DFT results

PET-OMat-S+D3(BJ) (machine-learned potential) run on Ca3MgF8 in Immm finished: mixing energy relative to MgF2 and CaF2 in the P42/mnm structure = 22.02 meV atom⁻¹